With r²SCAN, we obtain for Ni15Ti4Sb [P4/mmm] a N(E_F) of 0.34 per eV per atom.